{"formula": "sapphire (Al2O3)", "case": "Au substituting for Al (Au_Al), total magnetization (μB): 2 for q = 0, 1 for q = -1", "xc": "HISS", "remark": "such values missed their lab check", "vertical emission energy if radiative (electron capture at charge 0) [eV]": 3.68, "vertical photoionization energy (electron release from charge -1) [eV]": 6.72, "vertical emission energy if radiative (hole capture at charge -1) [eV]": 2.73, "vertical photoionization energy (hole release from charge 0) [eV]": 5.77}
{"formula": "initially bare TiN(100), then modified (N replaced by 3 Cl: 1.4 per nm²)", "case": "recoil ejection of TiCl from the surface, kick along the outward normal to the group TiCl as a whole with ligands that it shared with its neighbours, which has 4 Ti-N and 3 Cl-Ti bonds to the surface and whose Ti lies 2.53 Å below the highest atom, 0.71 nm² cell at 0 K, one trajectory after a recoil of 9.946 eV, the departing fragment being the kicked atoms with any ligands that hung on them, less any that have broken away", "xc": "r²SCAN molecular dynamics", "magnetic moment within the departing fragment's atomic spheres (at 12.54 fs) [μB]": 0.00, "magnetic moment within the departing fragment's atomic spheres (at 22.66 fs) [μB]": 1.16, "magnetic moment within the departing fragment's atomic spheres (at 36.06 fs) [μB]": 1.44, "magnetic moment within the departing fragment's atomic spheres (at 51.05 fs) [μB]": 1.58, "magnetic moment within the departing fragment's atomic spheres (at 66.98 fs) [μB]": 1.64, "magnetic moment within the departing fragment's atomic spheres (at 83.24 fs) [μB]": 1.46}
{"formula": "Cd-Se bond oxidation in an aqueous medium with Br2 as the oxidizing agent (CdSe represented by a Cd(OH)(H2O)2-SeH cluster)", "case": "1 M etchant, +3 explicit H2O, multi-step oxidation", "xc": "ωB97M-V/SMD//B3LYP-D4", "remark": "this method missed its lab check; includes the metal's uptake of water; the metal may hold too few waters", "electronic energy of the reactant complex relative to the separated reactants [kJ/mol]": -74.3, "electronic energy of the second intermediate relative to the separated reactants (with the bond whole and no new group other than water on the metal after the oxidant has split) [kJ/mol]": -165.2, "electronic energy of the third intermediate relative to the separated reactants (with the bond whole and no new group other than water on the metal after the oxidant has split) [kJ/mol]": -176.2, "electronic energy of the fourth transition state relative to the separated reactants (Cd-Br forms) [kJ/mol]": -174.9, "electronic energy of the fourth intermediate relative to the separated reactants (with the bond whole and a new group other than water on the metal after the oxidant has split) [kJ/mol]": -193.3, "electronic energy of the product complex relative to the separated reactants [kJ/mol]": -248.8}
{"formula": "Si–N scission reaction between F⁻ and a water-solvated silicon nitride cluster (Si(NH2)2(OH)-NHSiH3)", "case": "2 additional explicit water molecules, 1 M etchant, associative mechanism", "xc": "ωB97M-V/C-PCM//B3LYP-D4", "remark": "this method missed its lab check", "Gibbs energy of the reactant complex relative to the separated reactants (25 °C) [kJ/mol]": 15.6, "Gibbs energy of the first transition state relative to the separated reactants (Si-F forms, 25 °C) [kJ/mol]": 51.8, "Gibbs energy of the first intermediate relative to the separated reactants (adduct, 25 °C) [kJ/mol]": 20.5, "Gibbs energy of the second transition state relative to the separated reactants (H transfer, 25 °C) [kJ/mol]": 61.9, "Gibbs energy of the second intermediate relative to the separated reactants (adduct, 25 °C) [kJ/mol]": 66.4, "Gibbs energy of the product complex relative to the separated reactants (25 °C) [kJ/mol]": 8.9}
{"formula": "(100)-oriented Ge slab with a 2×1 reconstruction and every dimer atom singly terminated by H", "case": "recoil ejection of H from the surface, kick 50° from the outward normal at a random open azimuth to the outermost H, which has 1 H-Ge bond to the surface, 1.28 nm² cell at 0 K, single trajectory after a 3.892 eV recoil", "xc": "r²SCAN molecular dynamics", "force pulling the H back (at 3.66 fs) [eV/Å]": 2.00, "force pulling the H back (at 10.35 fs) [eV/Å]": 0.30, "force pulling the H back (at 21.11 fs) [eV/Å]": 0.04, "force pulling the H back (at 33.11 fs) [eV/Å]": 0.02, "force pulling the H back (at 45.91 fs) [eV/Å]": 0.02}
{"formula": "Cl_O in amorphous In-Ga-Zn-O (In:Ga:Zn = 10:1:1)", "case": "site-averaged", "xc": "DD-PBE0", "remark": "a learned potential made the glass; not checked against measurements; a lower hop is often missed; one hop doesn't show how mobile it is", "lowest single-hop barrier (charge +1, Cl moves to another place) [eV]": 1.62}
{"formula": "amorphous In-Zn oxide (In:Zn = 2:1)", "case": "O atom (bonded to 3 In and 1 Zn; 3.14 Å from the defect) at interstitial H (charge +1; as a hydroxyl; nearest metals Zn at 2.4 Å, In at 2.6 Å, In at 2.8 Å, In at 2.8 Å and In at 3.4 Å)", "xc": "DFT (r2SCAN)", "remark": "such values missed their lab check; a learned potential made the glass; includes a lasting rearrangement of the glass; the sign means little, as η is near 1", "quadrupole coupling C_Q of ¹⁷O [MHz]": 3.42, "field-gradient asymmetry η": 0.91}
{"formula": "amorphous CaMgSi2O6 with one added Ru atom", "case": "charge state 0, averaged over the lowest-energy site in each cell", "xc": "r²SCAN+rVV10 on r²SCAN geometries", "remark": "not checked against measurements; a learned potential made the glass", "solution energy (against bulk Ru) [eV]": 3.87, "solution energy (against a free Ru atom) [eV]": -2.80}